DFT results

Within optB86b-vdW, ordered Hf₀.₅Zr₀.₅N [P6̄m2, no. 187] (+1% uniaxial deformation along [11̄00]) (remark: doubtful) is found to have a Fermi velocity averaged over the Fermi surface of 4.612 10⁵ m/s. Within DFT-PBEsol, MgCuO₂ [P6̄m2, no. 187] is found to have a volume of 10.8 Å^3/atom. Within DFT-PBE, AlB2-type magnesium diboride (+3% uniaxial deformation along [11̄00]) is found to have a calculated E_gap of 0.00 eV. When unstrained MgB2 (P6/mmm) is measured, the band gap is 0 eV (a metal, no gap). Cd₆SeS₂Te₃ [P31m, no. 157] was studied in DFT-r2SCAN, where its calculated Eg (direct) equals 0.549 eV. Nb₃Co₃SnGeSi₂ [Pm, no. 6] (+1% uniaxial deformation along [100]) was studied in DFT-r2SCAN (remark: doubtful: the cells may differ in a second way, such as a distortion that only some of them made, so their differences needn't come from the stated change), where its density of states N(E) averaged over approximately EF ± 0.2 eV equals 0.805 states/eV per atom, its energy relative to the unstrained structure equals -0.584 meV atom⁻¹ and its uniaxial tensile stress (negative in compression) equals 0.154 GPa. Hf3MoN4 [Cmmm] was studied in r2SCAN+D3(BJ)-ATM, where its volume equals 11.2 Å^3/atom. Within DFT-PBE, Co₂₀In₃B₆ [Fm3̄m, no. 225] is found to have a magnetic moment per atom of 0.66 μB/atom. Within PET-OMat-S (machine-learned potential), MgCuN [F4̄3m, no. 216] is found to have a formation energy from the elements of -0.02 eV per atom.